First-principles data

NbTaSe [No. 129]
functional: r2SCAN+rVV10
average Bader volume of Ta: 17.3 Å³
average Bader volume of Nb: 15.8 Å³
average Bader volume of Se: 23.4 Å³

Cs$_{3}$P$_{2}$ [No. 15]
functional: r2SCAN+rVV10
mean Bader effective charge Q$_{B}$ of Cs: 0.68 e
mean Bader effective charge Q$_{B}$ of P: -1.02 e

ordered Ba$_{0.2}$Sr$_{0.8}$Mg [No. 123]
functional: r²SCAN
hyperbolic spectral bandwidth Δ(ħω): 0.00 eV
avg. Im ε$_{inter}$ for λ from 800 to 2500 nm: 20

PtMg$_{2}$Y [No. 63]
functional: r²SCAN
ω$_{p}$: 3.71 eV
root-mean-square Fermi velocity: 4.66 ×10⁵ m/s
λ × ρ$_{0}$: 18.3 ×10⁻¹⁶ Ω m²
minimum unscreened plasma frequency: 2.82 eV
maximum plasma frequency: 4.49 eV
resistivity × MFP along the best axis: 13.2 ×10⁻¹⁶ Ω m²